ωB97M-V//ωB97X-D3(BJ) gives the gas-phase dissociative ionization e⁻ + Co(CO)4 → Co(CO)3⁺ + CO + 2 e⁻ (remark: not checked against measurements; far from the other functionals) a thermodynamic energy threshold E_thr at 0 K of 7.93 eV. r2SCAN+rVV10 gives rocksalt Al0.67Sc0.33N co-doped with 4.17% Mg on the cation sublattice and 4.17% O on the anion sublattice (0 GPa, Al30Sc16Mg2N46O2 quasirandom supercell, single configuration) a cell volume per cation of 18.82 Å^3. r2SCAN with half a core hole predicts that an O atom (of a hydroxyl; neighbours In at 2.20 Å (which has 5 O), In at 2.21 Å (6 O), In at 2.38 Å (6 O); H at 1.009 Å; 1.01 Å from the defect) at interstitial H (charge +1; as a hydroxyl; nearest metals In at 2.6 Å, In at 2.6 Å, In at 2.8 Å, In at 2.9 Å and In at 3.1 Å) in non-crystalline In–Ga–Zn oxide with [In]:[Ga]:[Zn] = 3:1:1 (broadening of 1 eV, energy axis shifted so the ZnO peak matches experiment) (remark: not checked against measurements; a learned potential made the glass) has an oxygen K-edge photoabsorption cross section at peak 1 of 2 of 0.83 Mb and a σ_peak (O K-edge, 2nd of 2 peaks) of 1.56 Mb. r2SCAN gives a complex of Si-site P and Ge-site P (P_Si–P_Ge) in zinc-blende Si0.5Ge0.5 (space group F-43m) (ordered alloy, q = 0) (remark: such values missed their lab check; one k-point can split like atoms by about 0.3 eV) a mean initial-state Ge 2p binding energy shift of 3 atoms at 3.1 Å from the defect centre, relative to the pristine crystal of 0.20 eV, a mean initial-state Ge 2p binding energy shift of 2 atoms at 4.0 Å from the defect centre, relative to the pristine crystal of 0.09 eV, an initial-state Ge 2p core-level binding energy shift relative to the pristine crystal for an atom 4.9 Å from the defect center of -0.09 eV and a mean initial-state Ge 2p binding energy shift of 2 atoms at 5.0 Å from the defect centre, relative to the pristine crystal of -0.12 eV. PBEsol on HSE06 geometries predicts that interstitial H next to interstitial O in α-quartz SiO2 (space group P3221) (charge 0, spin 1/2, about C1 symmetry, nucleus: Si with 4 O at 1.60 to 1.64 Å, 2.68 Å from the atom with the most spin) (remark: the isotropic part lacks core polarization) has an isotropic hyperfine constant a(²⁹Si) of 4.26 MHz and an anisotropic HF interaction constant b for ²⁹Si (defined by A∥ = a + 2b) of -1.01 MHz. HSE06-D3(BJ)//r2SCAN+rVV10 predicts that the reaction N-ZrCl3* + NH3 → N-ZrCl2(NH2)* + HCl (co-reactant's ligand exchange; following N-H* + ZrCl4 → N-ZrCl3* + HCl; the grafted Zr is bonded to one N and three NH2 of the surface) on β-Si3N4(0001), surface coverage 6.0 NH2 nm⁻² and 6.0 NH nm⁻² (A = 1.50 nm² per surface cell) (remark: r2SCAN+rVV10 missed its lab check on barriers; the saddle may be that of another motion) has an activation energy from the adsorbed state of 1.43 eV, a transition state energy with respect to the isolated reactants of 0.93 eV, a reverse barrier from an intermediate of 1.21 eV and an Ea,overall incl. desorption (largest energy increase from any state to a later one) of 1.88 eV. r2SCAN+rVV10 predicts that an inhibitor layer of aniline (bound by aniline → C6H6N* + ½ H2) on clean tungsten (110) surface (A = 1.48 nm² per cell) (remark: this method missed its lab check on layers' densities and losses) has a differential reaction energy per molecule between coverages of 0 and 0.7 nm⁻² of -3.02 eV and a differential reaction energy per molecule between coverages of 0.7 and 1.3 nm⁻² of -3.02 eV. ωB97M-V/C-PCM//B3LYP-D4 gives the aqueous cleavage of the Si-O bond of SiF3-OSi(OH)3 (a cluster model of SiO2) by HF with HCl (3 further explicit waters, etchant at 1 mol/L, its parts already together, associative path) (remark: this method missed its lab check; in ωB97M-V/SMD it lies below a neighboring minimum, so is no barrier from that side) a ΔG(TS3, H transfer) vs. separated reactants at 25 °C of 28.1 kJ mol⁻¹. r2SCAN gives a Ge dangling bond (backed by three Ge) near the interface of Al2O3 on Ge(001) (0.6 Å into the Ge from interface 2, the lower (001) face of Ge against Al2O3, total charge 0, reaction: Ge• + H2O → Ge-OH + H) (remark: one path at one site in one model; the bonds that change differ from those named; the released atom ends up bonded, not free; the start is hardly a minimum; not checked against measurements) a forward activation energy of 0.00 eV. ωB97M-V//ωB97X-D3(BJ) gives gaseous SiH3CHSiH3 (remark: not checked against measurements) an EA_adiab of 1.85 eV. PBEsol predicts that pseudomorphic Au/Mo(110) (remark: the same calculation in r2SCAN+rVV10 missed its lab check on wetting) has a film growth energy per atom for ML 1 with unstrained bulk metal as the reference (negative sign = wetting) of -0.63 eV, a differential formation energy per atom of monolayer 2 (reference: unstrained bulk metal) of -0.02 eV, a differential formation energy per atom of monolayer 3 (reference: unstrained bulk metal) of 0.07 eV, a Δγ = (EML/sub − E_sub − N E_bulk)/A of -1.46 J/m^2, an energy released per atom on forming the first monolayer from free gas-phase atoms (positive if exothermic) of 4.36 eV and a burial energy per atom of the first monolayer, below the substrate's top layer of 1.37 eV. RPBE gives Au_Ni at the 1/2⟨110⟩ edge dislocation in nickel (space group Fm-3m) (Burgers vector b = 1/2⟨110⟩, ξ = ⟨112⟩, glide on (111), linear defect density of 1 per 8.7 Å) a dNN(Au) at the dislocation core of 2.54 Å, a q_Löwdin(Au) at the dislocation core of 0.25 e, a Hirshfeld-projected atomic moment of gold at the dislocation core of 0.01 μ_B, a lowest-energy site to core center distance of 3.0 Å and an excess Voronoi volume of the lowest-energy site, evaluated in the undecorated dislocation core of 6.3 %. r2SCAN+rVV10 predicts that a free-standing (100) film of 8 cation layers cut from tetragonal (P42/nmc) ZrO2 (indexed on a 3.6 × 3.6 × 5.2 Å cell, with 1 × (O replaced by 2 Cl) on each face per 37 Å² cell) (remark: not checked against measurements) has an effective coordination number (ECoN) of cation layer 1, counted from the surface (average of the two surfaces) of 5.8, an effective coordination number (ECoN) of cation layer 2, counted from the surface (average of the two surfaces) of 6.8, an effective coordination number (ECoN) of cation layer 3, counted from the surface (average of the two surfaces) of 6.75 and an effective coordination number (ECoN) of cation layer 4, counted from the surface (average of the two surfaces) of 6.75. r2SCAN+rVV10 gives sphalerite-type GaN with Ca and Ta occupying 25% and 12.5% of the cation sublattice, respectively (0 GPa, Ga30Ca12Ta6N48 quasirandom supercell, single configuration) a mean Bader net atomic charge on gallium of 1.61 e, a mean Bader net atomic charge on tantalum of 2.44 e, a mean Bader net atomic charge on calcium of 1.45 e and a mean Bader net atomic charge on nitrogen of -1.67 e. r2SCAN+rVV10//rev-vdW-DF2 predicts that bond cleavage in adsorbed SiH2N(C(CH3)(NCH(CH3)2))(CH(CH3)2) yielding the adsorbates iPr-amd and SiH2 on silicon-terminated CoSi2(111) (iPr-amd: N,N'-diisopropylacetamidinate) (remark: the same calculation in rev-vdW-DF2 missed its lab check) has an activation barrier relative to the adsorbed reactant of 0.66 eV. LDA predicts that rutile TiO2 with 1 Sn for Ti in 8 formula units ((110) film at 0% biaxial strain, space group C2/m, the ideal rutile cell's axes a ≤ b, single domain at 0 K and fixed strain) (remark: the same calculation in r2SCAN+rVV10 missed its lab check; undoped rutile TiO2 comes out much too soft) has an out-of-plane dielectric constant between fields of ±1 MV/cm of 152, a change in out-of-plane polarization from 0 to 1 MV/cm of 13.36 μC/cm² and a dielectric energy storage density under a field of 1 MV/cm perpendicular to the film of 6.02 J/cm³. rev-vdW-DF2 gives one Cs atom on free-standing monolayer 1H-TaS2 with two S vacancies, one in each face and as close as they can be (where it lands) (remark: the same calculation in r2SCAN+rVV10 missed its lab check) a distance from the sheet's mid-plane of 3.65 Å. r2SCAN-D4//ωB97X-D3(BJ) predicts that the gas-phase dissociative electron attachment e⁻ + nBuNH2 → CH3CH2CH2CH2NH⁻ + H (parent molecule: butylamine) (remark: not checked against measurements) has a thermodynamic energy threshold E_thr at 0 K of 3.49 eV. r2SCAN+rVV10 gives the etch step *Hf + *OH + HF(g) + H2O(g) → *Hf-F + H2O(g) + H2O(g) (HF turning OH into H2O, with H2O as the proton's relay) on aminated m-HfO2(001) with 3.8 bridging NH2 and 3.8 bridging OH per nm² (surface area of 1.06 nm² per cell) (remark: not checked against measurements; other bonds change too; the surface is metastable, as it has a lower form) a reaction energy from the separated reactants to the separated products of -0.32 eV, a reaction energy to the adsorbed products, referenced to the separated reactants, excluding desorption of -1.98 eV and an energy required to desorb both product molecules into the gas phase of 1.67 eV. HSE06 on r2SCAN geometries gives a Zn atom (bonded to 4 O; 3.89 Å from the defect) (the lower in coupling of 2 such) at an O vacancy holding one H (charge -1; as H on metal; the missing O was bonded to 1 In and 3 Zn; nearest metals Ga at 1.5 Å, In at 1.8 Å, Zn at 2.5 Å, Zn at 2.6 Å and Zn at 3.3 Å) in non-crystalline In–Ga–Zn oxide with [In]:[Ga]:[Zn] = 1:1:4 (remark: such values missed their lab check; a learned potential made the glass; metals trap two of the electrons, and in HSE06 such forms are almost never as stable as charge +1) a C_Q (e²qQ/h) of ⁶⁷Zn of -23.6 MHz. r2SCAN predicts that an In atom (bonded to 6 O; to 5 O without the defect; 2.33 Å from the defect) at an O vacancy (charge +2; the missing O was bonded to 2 In, 1 Ga and 1 Zn; nearest metals In at 2.2 Å, Ga at 2.3 Å, In at 2.3 Å, Zn at 2.9 Å and Zn at 3.4 Å) in non-crystalline In–Ga–Zn oxide with [In]:[Ga]:[Zn] = 2:1:3 (remark: not checked against measurements; a learned potential made the glass; includes a lasting rearrangement of the glass; without the cell's charged background, about 0.2 eV higher per unit of positive charge; with the core hole its sign may differ) has an initial-state In 1s core-level shift (CLS) from the mean In binding energy in the defect-free film of 0.49 eV and an In 1s binding energy shift without final-state effects, relative to the same atom in the absence of the defect of 0.18 eV. LC-ωPBE-D3(BJ)/SMD//B3LYP-D4 predicts that the aqueous cleavage of the Si-H bond of Si(OSiH3)(SiH3)(OH)-H (a cluster model of silicon with oxygen) by F⁻ (3 additional explicit water molecules, 1 M etchant, associative mechanism) (remark: this method missed its lab check; the change with temperature is unreliable) has a log10 of the Eyring rate constant per bond (s⁻¹) at 80 °C and 1 M etchant of -0.1. PBEsol on rescaled r2SCAN geometries predicts that an isolated 2.28 nm thick (111) slab of molybdenum (space group Im-3m) (25 monolayers, 300 K, transport along [1-21]) (remark: not checked against measurements) has a width-normalized ballistic conductance of 15.3 G₀/nm, a ballistic conductance per unit area of 0.524 ×10¹⁵ S/m², a ballistic conductance per unit area relative to bulk of 0.410 and a fraction of bulk conductivity at the same constant scattering time of 0.169. harmonic transition-state theory on rev-vdW-DF2 gives the reaction Co(acac)* + H* → Co* + Hacac* on Co/Si-terminated CoSi(100) (Hacac: acetylacetone (enol), acac: acetylacetonate) (remark: this method missed its lab check on barriers; the saddle is only one stage's, and another may be higher; DFT didn't follow the whole path) a log₁₀(k1/s⁻¹), forward step, per site with θ = 1 for each adsorbed reactant, T = 200 °C of -8.5, a log₁₀(k1/s⁻¹), forward step, per site with θ = 1 for each adsorbed reactant, T = 300 °C of -4.8, a log₁₀(k1/s⁻¹), forward step, per site with θ = 1 for each adsorbed reactant, T = 400 °C of -2.2 and a base-10 logarithm of the per-site reverse rate constant in s⁻¹ at 300 °C and unit coverages of 2.9.